Computed values

| Crystal | Symmetry | System | Method | Remark | Result |
|---|---|---|---|---|---|
| Pt | Fm-3m | free-standing 0.58 nm diameter [111] nanowire, 12 atoms per repeat, 300 K, current along the wire | RPBE on rescaled PBEsol geometries | not checked against measurements; its moments gain little, and may vanish with more k-points | ballistic Landauer conductance 4.85 G₀; ballistic conductance per unit cross-sectional area 1.36 ×10¹⁵ S/m²; conductance per unit cross section relative to bulk in the ballistic limit 0.684; σ/σ_bulk in the constant relaxation time approximation with τ = τ_bulk 0.392; relative contribution of the majority spin channel to the total ballistic conductance 40 % |
| Ru | P63/mmc | free-standing 0.8 nm diameter [2-1-10] nanowire, 10 atoms per repeat, 300 K, current along the wire | RPBE on rescaled r²SCAN geometries | not checked against measurements; functionals differ widely on its moments | ballistic Landauer conductance 9.31 G₀; ballistic conductance per unit cross-sectional area 1.41 ×10¹⁵ S/m²; conductance per unit cross section relative to bulk in the ballistic limit 0.985; σ/σ_bulk in the constant relaxation time approximation with τ = τ_bulk 0.494 |
| RhSi | #198 | freestanding [110]-oriented nanowire, 0.59 nm in diameter,, periodic Rh7Si7 cell of 14 atoms, current parallel to the wire, at 300 K | PBEsol + non-self-consistent spin-orbit coupling on rescaled r²SCAN geometries | not checked against measurements | ballistic Landauer conductance 1.61 G₀; ballistic conductance per unit cross-sectional area 0.461 ×10¹⁵ S/m²; conductance per unit cross section relative to bulk in the ballistic limit 4.65; σ/σ_bulk in the constant relaxation time approximation with τ = τ_bulk 3.79 |
| Os | #194 | freestanding [10-10]-oriented nanowire, 0.55 nm in diameter,, 8-atom repeat unit, axial transport at 300 K | PBEsol on rescaled r²SCAN geometries | not checked against measurements; functionals differ widely on its moments; its moments gain little, and may vanish with more k-points | ballistic Landauer conductance at μ − E_F = -0.2 eV 2.69 G₀; ballistic Landauer conductance at μ − E_F = -0.1 eV 3.77 G₀; ballistic Landauer conductance at μ − E_F = +0.1 eV 4.83 G₀; ballistic Landauer conductance at μ − E_F = +0.2 eV 4.85 G₀ |
| Si2W | #139 | freestanding [100]-oriented nanowire, 0.57 nm in diameter,, periodic W2Si4 cell of 6 atoms, current parallel to the wire, at 300 K | PBEsol on rescaled r²SCAN geometries | not checked against measurements; partly reconstructed from the ideal cut; very sensitive to the Fermi level | ballistic Landauer conductance 1.47 G₀; ballistic conductance per unit cross-sectional area 0.457 ×10¹⁵ S/m²; conductance per unit cross section relative to bulk in the ballistic limit 3.36; σ/σ_bulk in the constant relaxation time approximation with τ = τ_bulk 1.96 |
| NiSi | Pnma | free-standing 1.19 nm diameter [100] nanowire, 48 atoms per repeat, as Ni24Si24, 300 K, current along the wire | PBEsol on rescaled r²SCAN geometries | not checked against measurements | ballistic Landauer conductance at μ − E_F = -0.2 eV 4.23 G₀; ballistic Landauer conductance at μ − E_F = -0.1 eV 4.73 G₀; ballistic Landauer conductance at μ − E_F = +0.1 eV 4.13 G₀; ballistic Landauer conductance at μ − E_F = +0.2 eV 5.17 G₀ |
| Ag | #225 | freestanding [100]-oriented nanowire, 1.55 nm in diameter,, 45-atom repeat unit, axial transport at 300 K | RPBE on rescaled r²SCAN geometries | not checked against measurements | ballistic Landauer conductance at μ − E_F = -0.2 eV 15.8 G₀; ballistic Landauer conductance at μ − E_F = -0.1 eV 16.3 G₀; ballistic Landauer conductance at μ − E_F = +0.1 eV 19.6 G₀; ballistic Landauer conductance at μ − E_F = +0.2 eV 16.6 G₀ |
| NiAl | Pm-3m | free-standing 1.27 nm diameter [111] nanowire, 54 atoms per repeat, as Al27Ni27, 300 K, current along the wire | PBEsol on rescaled r²SCAN geometries | not checked against measurements | ballistic Landauer conductance at μ − E_F = -0.2 eV 12.7 G₀; ballistic Landauer conductance at μ − E_F = -0.1 eV 12.0 G₀; ballistic Landauer conductance at μ − E_F = +0.1 eV 15.6 G₀; ballistic Landauer conductance at μ − E_F = +0.2 eV 15.2 G₀ |
| Nb | #229 | freestanding [111]-oriented nanowire, 1.24 nm in diameter,, 19-atom repeat unit, axial transport at 300 K | PBEsol + non-self-consistent spin-orbit coupling on rescaled r²SCAN geometries | not checked against measurements; functionals differ widely on its moments | ballistic Landauer conductance at μ − E_F = -0.2 eV 16.8 G₀; ballistic Landauer conductance at μ − E_F = -0.1 eV 16.4 G₀; ballistic Landauer conductance at μ − E_F = +0.1 eV 15.2 G₀; ballistic Landauer conductance at μ − E_F = +0.2 eV 15.1 G₀ |
| Mo | #229 | freestanding [100]-oriented nanowire, 0.62 nm in diameter,, 6-atom repeat unit, axial transport at 300 K | PBEsol + non-self-consistent spin-orbit coupling on rescaled r²SCAN geometries | not checked against measurements; very sensitive to the Fermi level | ballistic Landauer conductance at μ − E_F = -0.2 eV 6.31 G₀; ballistic Landauer conductance at μ − E_F = -0.1 eV 5.81 G₀; ballistic Landauer conductance at μ − E_F = +0.1 eV 3.01 G₀; ballistic Landauer conductance at μ − E_F = +0.2 eV 3.73 G₀ |
| AlRh | #221 | freestanding [110]-oriented nanowire, 1.52 nm in diameter,, periodic Al29Rh29 cell of 58 atoms, current parallel to the wire, at 300 K | r2SCAN meta-GGA | not checked against measurements; magnetic here, unlike the bulk, perhaps spuriously; its moments gain little, and may vanish with more k-points; the k-mesh may miscount a channel | ballistic Landauer conductance at μ − E_F = -0.2 eV 7.10 G₀; ballistic Landauer conductance at μ − E_F = -0.1 eV 9.39 G₀; ballistic Landauer conductance at μ − E_F = +0.1 eV 8.10 G₀; ballistic Landauer conductance at μ − E_F = +0.2 eV 9.58 G₀ |
| TaAs | I41md | free-standing 0.8 nm diameter [100] nanowire, 10 atoms per repeat, as Ta5As5, 300 K, current along the wire | RPBE on rescaled r²SCAN geometries | not checked against measurements; very sensitive to the Fermi level | ballistic Landauer conductance 2.07 G₀; ballistic conductance per unit cross-sectional area 0.312 ×10¹⁵ S/m²; conductance per unit cross section relative to bulk in the ballistic limit 7.71; σ/σ_bulk in the constant relaxation time approximation with τ = τ_bulk 9.05 |
| NTa | #187 | freestanding [10-10]-oriented nanowire, 0.73 nm in diameter,, periodic Ta10N10 cell of 20 atoms, current parallel to the wire, at 300 K | r2SCAN meta-GGA | not checked against measurements; magnetic here, unlike the bulk, perhaps spuriously | ballistic Landauer conductance at μ − E_F = -0.2 eV 1.39 G₀; ballistic Landauer conductance at μ − E_F = -0.1 eV 0.664 G₀; ballistic Landauer conductance at μ − E_F = +0.1 eV 0.422 G₀; ballistic Landauer conductance at μ − E_F = +0.2 eV 0.606 G₀ |
| Al3Sc | #221 | freestanding [110]-oriented nanowire, 0.55 nm in diameter,, periodic Al6Sc2 cell of 8 atoms, current parallel to the wire, at 300 K | r2SCAN meta-GGA | not checked against measurements; another spin state competes | ballistic Landauer conductance at μ − E_F = -0.2 eV 3.00 G₀; ballistic Landauer conductance at μ − E_F = -0.1 eV 3.01 G₀; ballistic Landauer conductance at μ − E_F = +0.1 eV 4.66 G₀; ballistic Landauer conductance at μ − E_F = +0.2 eV 3.42 G₀ |
| Al2Cu | #140 | freestanding [001]-oriented nanowire, 1.72 nm in diameter,, periodic Al52Cu26 cell of 78 atoms, current parallel to the wire, at 300 K | RPBE on rescaled r²SCAN geometries | not checked against measurements; the k-mesh may miscount a channel | ballistic Landauer conductance at μ − E_F = -0.2 eV 15.9 G₀; ballistic Landauer conductance at μ − E_F = -0.1 eV 12.4 G₀; ballistic Landauer conductance at μ − E_F = +0.1 eV 11.6 G₀; ballistic Landauer conductance at μ − E_F = +0.2 eV 14.7 G₀ |
| CW | #187 | freestanding [2-1-10]-oriented nanowire, 1.09 nm in diameter,, periodic W13C13 cell of 26 atoms, current parallel to the wire, at 300 K | r2SCAN meta-GGA | not checked against measurements; magnetic here, unlike the bulk, perhaps spuriously; functionals differ widely on its moments; its moments gain little, and may vanish with more k-points; another spin state competes | ballistic Landauer conductance 7.48 G₀; ballistic conductance per unit cross-sectional area 0.622 ×10¹⁵ S/m²; conductance per unit cross section relative to bulk in the ballistic limit 2.35; σ/σ_bulk in the constant relaxation time approximation with τ = τ_bulk 2.03; relative contribution of the majority spin channel to the total ballistic conductance 50 % |